Calculated properties

DD-r2SCANH with spin-orbit coupling gives huttonite (ThSiO4) a bandgap difference (lowest direct − fundamental, DD-r2SCANH) of 0.16 eV. DD-r2SCANH with spin-orbit coupling predicts that arsenopyrite-type FeAsTe has a bandgap difference (lowest direct − fundamental, DD-r2SCANH) of 0.00 eV. DD-r2SCANH with spin-orbit coupling predicts that Ba3MgTaNbO9 [P3m1] has a bandgap difference (lowest direct − fundamental, DD-r2SCANH) of 0.16 eV. DD-r2SCANH with spin-orbit coupling predicts that Sr3Ga2O6 [I4/mmm] has a bandgap difference (lowest direct − fundamental, DD-r2SCANH) of 0.68 eV. DD-r2SCANH with spin-orbit coupling predicts that La3AlO6 [Cmc21] has a bandgap difference (lowest direct − fundamental, DD-r2SCANH) of 0.06 eV. DD-r2SCANH with spin-orbit coupling predicts that Sr2Hf7O16 [R-3] has a bandgap difference (lowest direct − fundamental, DD-r2SCANH) of 0.23 eV. DD-r2SCANH with spin-orbit coupling predicts that CuGa3P2Te2 [P-4m2] has a bandgap difference (lowest direct − fundamental, DD-r2SCANH) of 0.00 eV. DD-r2SCANH with spin-orbit coupling gives Ag2GaAlTe4 [I-4] a bandgap difference (lowest direct − fundamental, DD-r2SCANH) of 0.00 eV. DD-r2SCANH predicts that LiSi2N3 [Cmc21] has a bandgap difference (lowest direct − fundamental, DD-r2SCANH) of 0.51 eV.